We ran HSE06+D3 on BPt₂ [P6₃/mmc] and found that its formation energy per atom is -0.22 eV atom⁻¹.
We ran HSE06, corrected for spin-orbit coupling on half-Heusler HfPdSn [F4̄3m] and found that its formation energy per atom is -0.86 eV atom⁻¹.